Simulation summary

Crystal  Space group  System  Method  Remark  Result
aluminum nitride (AlN)  -  defect pair of Zn on the Al site and Be on the Al site, charge -1, spin 1/2, about Cs symmetry, nucleus: Be with 4 N at 1.80 to 1.84 Å, part of the defect, 1.81 Å from the atom with the most spin  HSE06  -  ⁹Be hyperfine eigenvalue with the smallest magnitude 2.31 MHz; intermediate-magnitude principal ⁹Be hyperfine value 4.55 MHz; ⁹Be hyperfine eigenvalue with the largest magnitude 5.28 MHz
an O vacancy near the interface of amorphous HfO2 on monolayer WS2  -  5.1 Å into the amorphous HfO2 from interface 2, at a site bonded to 3 Hf  TASK  one site in one model; one charge is only metastable; the same calculation in HSE06 missed its lab check  CTL (+1/0) referenced to the VBM of single-layer WS2 2.43 eV
Ga on Ru's site in amorphous Ru70Ta30  -  mean over sites  r²SCAN  not checked against measurements; a learned potential made the glass; sites were chosen for an easy hop of the host's atom  attractive interaction energy with a neighbouring Ru vacancy (negative if repulsive) 0.24 eV; barrier to jump into a neighbouring Ru vacancy 0.21 eV
CuAu-type InGaAs2  -  defect pair of a vacant As site and S on the As site, In and Ga in alternate (001) planes (the real alloy is mostly random), charge 0, atom: In with 1 Ga at 2.71 Å, 2 As at 2.79 to 2.80 Å and 1 In at 2.92 Å, part of the defect  r²SCAN  -  ground-state q_Bader(In) 0.41 e; defect-induced change in the Bader charge on indium -0.30 e
hydroxylated monoclinic HfO2(-111), with 2.3 terminal OH and 2.3 bridging OH per nm²  -  reaction O-H* + ZrBr4 → O-ZrBr3* + HBr (first ligand exchange), 1.31 nm² cell  HSE06-D3(BJ)//r2SCAN+rVV10  not checked against measurements; other bonds change too  reaction energy after byproduct desorption, relative to the separated reactants -1.56 eV; reaction energy from isolated reactants to adsorbed products (before desorption) -2.26 eV; desorption energy E_des of the gaseous product 0.71 eV
monoclinic ZrO2  P21/c  La on Zr's site next to N on O's site, charge +1, spin 1/2, on the O site with 3 Zr at a mean 2.09 Å, about C1 symmetry, nucleus: O with 3 Zr at 2.08 to 2.17 Å, 2.62 Å from the atom with the most spin  PBEsol on HSE06 geometries  -  ¹⁷O Fermi contact term -3.95 MHz; A_dip(¹⁷O) (A∥ = A_iso + 2A_dip) -6.23 MHz; ¹⁷O C_Q 0.50 MHz; net unpaired spin inside the atomic Voronoi polyhedron 0.042 electrons
W substituting for Al at the coincidence interface of Al-terminated θ-CuAl2(001) with Ti(0001)  -  most stable solute site, one solute atom every 1.08 nm², 3:15 match of surface cells, rotated 15°, Ti strained 0.1% and -3.6% in-plane  r²SCAN  an idealized interface, with no sites tried inside the Ti; the partner has distorted; the host has moments that may be an artifact; the interface was relaxed in a higher electronic state  distance between the tungsten solute and its closest titanium neighbor 2.51 Å; distance between the tungsten solute and its closest aluminum neighbor 2.61 Å; distance between the tungsten solute and its closest copper neighbor 2.76 Å; Hirshfeld-partitioned magnetic moment of solute W 0.11 Bohr magnetons; Voronoi volume of the W solute 15.3 Å^3
Sn-alloyed SrZrO3 perovskite with 6 Sn on the Zr sublattice per 8 formula units  -  SQS, no configurational averaging, zero stress, space group: P21/m  DD-PBE0 on r2SCAN+rVV10 geometries  not checked against measurements  calculated VBM–CBM gap 4.8 eV
interstitial B in amorphous Ni50Ta50  -  relaxed from the largest voids, site-averaged  RPBE on r2SCAN geometries  not checked against measurements; a learned potential made the glass  E_sol (ref. bulk B) -0.90 eV; saddle-point energy of the lowest-barrier hop relative to bulk B 0.16 eV
solid Pb(C9H16NS2)2 (C9H16NS2 has SMILES CCN(C(=S)[S-])C1CCCCC1)  -  molecular crystal, SG P-1, 2 f.u./primitive cell  PBE0-D4//rev-vdW-DF2  the same calculation in rev-vdW-DF2 missed its lab check on differences between like compounds  magnitude of the static lattice energy (vibrations neglected) 181.9 kJ mol⁻¹; solid-to-gas enthalpy change at 298 K 179.6 kJ mol⁻¹; D4 term of the sublimation energy excluding zero-point and thermal effects 184.2 kJ mol⁻¹
gas-phase dissociative electron attachment e⁻ + WCl5(OSiMe3) → WCl5⁻ + OSiMe3  -  -  PBE0-D3(BJ)//ωB97X-D3(BJ)  not checked against measurements  thermochemical threshold at 0 K 0.21 eV
gaseous MoH2(EtCp)(HCOO)  -  -  PBE0-D3(BJ)//ωB97X-D3(BJ)  -  spin-splitting energy E(S = 1) − E(S = 0) 2.0 kJ mol⁻¹
amorphous indium gallium zinc oxide with an atomic ratio of In:Ga:Zn = 3:2:1  -  O atom (bonded to 2 In and 2 Ga; 3.23 Å from the defect) at an O vacancy with one H 2.9 Å away (charge -1; as H on metal; the missing O was bonded to 1 In, 1 Ga and 2 Zn; the metals nearest to the vacant site are Ga at 1.7 Å, In at 1.9 Å, Zn at 2.2 Å, Zn at 2.3 Å and In at 3.6 Å)  r²SCAN  not checked against measurements; a learned potential made the glass; it may ionize in a larger cell; metals trap two of the electrons, and in HSE06 such forms are almost never as stable as charge +1; without the cell's charged background, about 0.2 eV higher per unit of positive charge; with the core hole its sign may differ  initial-state contribution to the O 1s binding energy shift from the average over O atoms in the defect-free film 1.12 eV; initial-state ΔBE(O 1s) vs. the same atom without the defect -0.23 eV
the gas-phase protolysis Ir(hfac)(CO)2 + HCl → IrCl(CO)2 + Hhfac  -  Hhfac: hexafluoroacetylacetone (enol), hfac: hexafluoroacetylacetonate  r2SCAN-D4//ωB97X-D3(BJ)  the same calculation in ωB97M-V missed its lab check on activation energies; the saddle lies below the separated products  activation enthalpy at 298 K relative to the separated reactants on the singlet surface 73.2 kJ mol⁻¹
Hf  P63/mmc  B migration by the interstitial mechanism  r²SCAN  this method missed its lab check on diffusivities  classical energy barrier to three-dimensional migration (no ZPE) 2.21 eV; migration energy for three-dimensional diffusion including zero-point energy 2.17 eV
alpha-quartz silica  P3_221  Tc on the Si site, charge 0, spin 1/2, about C2 symmetry, nucleus: O with 2 Si at 1.61 to 1.62 Å, 3.44 Å from the atom with the most spin, mean of 2 alike  HSE06  the ground state is unsure  oxygen-17 hyperfine interaction tensor eigenvalue closest to zero 0.04 MHz; oxygen-17 hyperfine interaction tensor eigenvalue with the middle absolute value -0.10 MHz; principal component of A(¹⁷O) with the largest absolute value -0.84 MHz; core correction A_1c to the ¹⁷O Fermi-contact hyperfine coupling 0.04 MHz
silicon monovacancy near the interface of SiO2 with the (111) face of silicon  -  8.0 Å from interface 1 into the Si, bonded to 4 Si atoms  HSE06  one site in one model; one charge is only metastable; this method missed its lab check  (+2/+1) charge transition level above the Si VBM -0.16 eV; E_CBM(Si) − ε(+2/+1) 1.29 eV; defect level (+2/+1) above E_V of a-SiO2 3.34 eV; (+2/+1) charge transition level below the CBM of amorphous SiO2 4.14 eV; (+1/0) charge transition level above the Si VBM -0.01 eV; E_CBM(Si) − ε(+1/0) 1.13 eV
gaseous P(NH2)(NHtBu)2  -  name: aminobis(tert-butylamino)phosphine  r2SCAN-D4//ωB97X-D3(BJ)  not checked against measurements  first vertical ionization energy 7.47 eV; IP_ad 6.50 eV
titanium monosilicide (TiSi)  Pnma  Ga on the Ti site, rich limits from the elemental reference phases or the onset of spontaneous vacancy formation, neglecting secondary compound phases  r²SCAN  not checked against measurements  solution energy of Ga under Ti-rich conditions, relative to bulk Ga 3.85 eV; solution energy of Ga under Si-rich conditions, relative to bulk Ga 2.24 eV
pristine Re(0001)  -  ordered monolayer of the carboxylic acid C5H10O2 (R-COOH → RCOO* + ½ H2, R = butyl), Γ = 4.36 molecules nm⁻², 2/cell  BEEF-vdW on rev-vdW-DF2 geometries  this kind of calculation missed its lab check; such changes were mostly too negative  WF shift vs. uncoated substrate -1.42 eV
gallium phosphide (GaP)  -  Cu on the Ga site, charge -1, spin 1/2, about C1 symmetry, nucleus: Ga with 4 P at 2.36 to 2.38 Å, 3.75 Å from the atom with the most spin, mean of 2 alike  PBEsol on HSE06 geometries  the isotropic part lacks core polarization  ⁶⁹Ga isotropic hyperfine coupling 24.9 MHz; dipolar hyperfine coupling T(⁶⁹Ga) (A∥ = A_iso + 2T) 5.66 MHz
CHCCCHCO on the (100) surface of iridium  -  -  rev-vdW-DF2  -  shortest C–Ir bond length between adsorbate and surface 2.06 Å; C–H bond distance in the adsorbate 1.10 Å; longest C–C bond in the adsorbed species 1.48 Å; C–O bond distance in the adsorbate 1.22 Å
amorphous In-Ga oxide (In:Ga = 1:5)  -  In atom (neighbours O at 2.07, 2.15, 2.17 and 2.28 Å; H at 1.80 Å; nearest metal Ga at 2.95 Å; 1.8 Å from the defect) at an O vacancy holding one H (charge 0; as H on metal; the missing O was bonded to 1 In and 2 Ga; nearest metals Ga at 1.7 Å, In at 1.9 Å, Ga at 2.3 Å, Ga at 3.3 Å and In at 3.4 Å)  HSE06 on r2SCAN geometries  a learned potential made the glass; this form is never the stable one in HSE06  s-orbital spin population in the atom's PAW sphere -0.011 electrons; p component of the local spin magnetization in the PAW sphere 0.029 electrons; net spin of d character in the atom's projector augmented-wave sphere 0.019 electrons
gaseous WOCl4(NCMe)  -  name: (acetonitrile)tetrachlorooxotungsten  binary-encounter-Bethe (BEB) theory on G0W0 levels//ωB97X-D3(BJ)  not checked against measurements  total electron impact ionisation cross-section at 100 eV 25.8 Å²; total electron impact ionisation cross-section at 200 eV 20.4 Å²; total electron impact ionisation cross-section at 500 eV 11.9 Å²; total electron impact ionisation cross-section at 1000 eV 7.19 Å²
rutile magnesium fluoride  -  Au in an interstitial position  G₀W₀@r2SCAN + r2SCAN relaxation energies  a lower state may be missing; spin-orbit coupling matters here, and is left out; less sure for a partly filled d or f shell; the host's gap may be too narrow; not converged with the cell's size; not checked against measurements  E(+/−) - E_VBM 7.55 eV
a Si vacancy with added 3 H near the interface of Si2N2O on Si(001)  -  3.5 Å into the Si from interface 1  r²SCAN  one site in one model; one charge is only metastable; includes a wider rearrangement of the stack; an unsure charge correction; the same calculation in HSE06 missed its lab check  (0/-1) charge transition level above the Si VBM 1.06 eV
hydrogen interstitial defect in a-In-Nb-O, In/Nb = 5/1  -  mean over 6 sites with 3 In around the hydroxyl's O, Fermi level at the conduction band minimum, against ½H2  HSE06  a learned potential made the glass; not checked against measurements; single trapped electrons weren't searched, and may be lower in hybrids  E_form, charge state +1 -0.72 eV
bixbyite indium(III) oxide  Ia-3  defect pair of N on the O site and Mg on the In site, charge +1, spin 1/2, on the In site with 6 O at a mean 2.19 Å, about C1 symmetry, nucleus: In with 5 O at 2.16 to 2.20 Å and 1 N at 2.27 Å, 2.27 Å from the atom with the most spin  r2SCAN on HSE06 geometries  -  ¹¹⁵In nuclear quadrupole coupling constant 119 MHz; net unpaired spin inside the atomic Voronoi polyhedron -0.003 electrons
transition state for diffusion of N into the Si-terminated hexagonal MoSi2(10-11) surface  -  adsorbed N at 9.8 nm⁻² (7/cell), least-bound atom only, rest left on the surface, connecting its best site in the top 2.15 Å with its best site 2.15–4.3 Å into the slab  rev-vdW-DF2  the layer reconstructs the surface, and other reconstructions may be lower  signed vertical distance of N above the clean slab's top atoms -2.00 Å; shortest N–Si distance 1.71 Å; shortest N–Mo distance 1.94 Å; distance d_N–N to the nearest neighbouring N of the overlayer 3.03 Å; partial charge on N from Bader analysis -1.63 e
tantalum disilicide (TaSi2)  P6_222  B substituting for Ta in an off-center position  RPBE  not checked against measurements; only metastable, as the same atoms are lower as a pair  formation energy relative to the most stable B site in the extreme Si-rich limit, where a native defect has zero formation energy 0.75 eV
amorphous In-Zn-O with In:Zn = 5:1  -  O atom (bonded to 2 In and 1 Zn at 1.93 to 2.10 Å), quenched structure 6, no defects  LAK on r2SCAN geometries  such values missed their lab check; a learned potential made the glass  ¹⁷O quadrupole coupling constant (C_Q) 5.02 MHz
amorphous indium gallium zinc oxide with an atomic ratio of In:Ga:Zn = 10:1:1  -  O atom (bonded to 3 In and 1 Ga; 3.07 Å from the defect) at interstitial H (charge -1; as H on metal; nearest metals In at 1.8 Å, Zn at 2.7 Å, In at 2.9 Å, In at 3.3 Å and Ga at 3.3 Å)  r²SCAN  such values missed their lab check; a learned potential made the glass; the structure isn't a minimum in HSE06; usually not the lowest form at this charge  ¹⁷O quadrupole coupling constant (C_Q) -2.64 MHz; asymmetry parameter of the nuclear quadrupole interaction 0.15